Formula; Space group; Case; Method; Result
ZrCd; P4/nmm; -; r²SCAN; "density 7.75 g cm⁻³; formation energy ΔEcp relative to the most competing phases 10 meV per atom; cohesive energy per atom 3.51 eV atom⁻¹; total DOS at the Fermi energy 0.70 per eV per atom"
Ba3HfS5; I4/mcm; -; r²SCAN+rVV10; mean atomic volume 29 Å^3/atom
Ba2Al2GeSi; P-6m2; -; r²SCAN with the coupling to phonons; r2SCAN Sommerfeld coefficient 15.86 mJ/(mol K²)
LiScPt2; Fm-3m; -; r²SCAN; mean atomic volume 16 Å^3/atom
Os2Au3Al3; P4/mmm; -; GGA-PBEsol; "smallest principal value of the phonon-limited resistivity tensor at 300 K 10.66 μΩ cm; electrical resistivity anisotropy ratio (max/min) 3.29; phonon-limited electrical resistivity at 77 K from the Ziman formula 2.53 μΩ cm; phonon-limited (1/ρ)(dρ/dT) at T = 300 K 0.36 % per K; electron momentum relaxation time at 300 K (Drude model) 11.6 fs; unscreened plasma energy ħω_p calculated with the PBEsol functional 5.51 eV"
CaPt3As; P4/nmm; -; isotropic Eliashberg theory in r²SCAN; isotropic Eliashberg Tc 5.0 K
Sr2AgAuGe2; P-6m2; -; r²SCAN; magnetization M 0.1 μB per atom
WI2F6; Fmmm; -; optB86b-vdW; E_f -2.1 eV atom⁻¹
KLuF4; Pmma; -; r²SCAN, of the electrons alone, at long wavelengths; "refractive index n 1.430; optical birefringence 0.010"
Re3AlSi3B2; Amm2; -; r²SCAN; mean atomic volume 12 Å^3/atom
PdHg4; Im-3m; -; r²SCAN+rVV10; magnetization M 0.0 μB per atom
CeTaN3; P4mm; -; r²SCAN; "density 8.52 g cm⁻³; cohesive energy per atom 6.71 eV atom⁻¹"
LuYS2; P4/mmm; -; r²SCAN; E_f -2.2 eV atom⁻¹
Ti2FeOs; Fm-3m; -; r²SCAN; calculated band gap 0.0 eV
Tl2I3Br; I4mm; -; r²SCAN, of the electrons alone, at long wavelengths; "optical birefringence 0.944; refractive index n 2.483"
RbCa(CO3)F; P-6m2; -; HSE; calculated band gap 6.2 eV
Sc2ZrB4H2; R-3m; -; r²SCAN; magnetization M 0.0 μB per atom
CaPtSi; P213; -; r²SCAN; E_f -1.1 eV atom⁻¹
Na4Zn3Ni9O16; P-1; -; r²SCAN; mean atomic volume 9 Å^3/atom
Na4PbSb2; R-3m; -; r²SCAN with spin-orbit coupling; E_inv (r2SCAN, negative for inverted bands) 0.52 eV
NaSrCoH4; I-4m2; -; HSE; calculated smallest valence-to-conduction band separation at the same k-point 0.77 eV
double perovskite Cs2AgAuCl6; I4/mmm; -; r²SCAN; "electron DOS mass 3.551 mₑ; electron effective mass in the lightest direction 0.50 mₑ; CB to CB+1 separation ΔE at the CBM k-point 3.93 eV; hole DOS mass 1.764 mₑ; smallest principal effective mass of holes 0.543 mₑ; effective hole mass mh* along the direction of largest mass 0.981 mₑ"
TlZrS2; P63/mmc; -; r²SCAN; E_f -1.3 eV atom⁻¹
3R-MoTe2; -; -; r²SCAN+D4 with independent particles and HSE06's gap; polarization anisotropy of the absorption onset 0.45 eV
NiHg3In; R-3m; -; GGA-PBEsol; "mean linear thermal expansion coefficient at 300 K (full QHA, PBEsol) 17.1 ppm/K; degree of compensation of positive thermal expansion by NTE modes at T = 300 K, calculated with PBEsol 8 %"
Hf2In5C; R-3m; -; r²SCAN+rVV10; E_f -0.4 eV atom⁻¹
CsN3·H2O; Pnma; -; HSE; calculated band gap 5.5 eV
half-Heusler TaIrSn; -; -; r²SCAN; E_f -0.6 eV atom⁻¹
LiPdPtZn; F-43m; -; r²SCAN; electron-phonon resistivity at 300 K 3 μΩ cm
Cs2AgCl4; I4/mmm; -; r²SCAN; "optical transmission window width above the lowest-energy plasmon 0.19 eV; width of the photon-energy interval showing hyperbolic behaviour 0.92 eV; CIE 1976 a,b chroma 24; L* value 29; CIE a* 12; yellowness (b*) -21"
ReIrP; F-43m; wavelength: 450, thickness: 10; GGA-PBEsol; "CIE 1976 a,b chroma 22; flat-surface absorptance averaged over the solar spectrum 23 %; visible light transmittance of a film 10 nm thick 33 %; width of the photon-energy interval showing hyperbolic behaviour 0.00 eV; polarization-dependent reflectance difference (450 nm) 0 points"
Zr3N2; Fddd; -; PBEsol, quasi-harmonic to first order; "PBEsol coefficient of linear thermal expansion (CLTE) at 300 K, averaged over the three axes 5.7 ppm/K; linear thermal expansivity α averaged from 300 K to 1000 K using the PBEsol functional 6.7 ppm/K; thermodynamic Gruneisen parameter γth from PBEsol at T = 300 K 1.37; PBEsol thermal pressure coefficient at 300 K 3.27 MPa/K"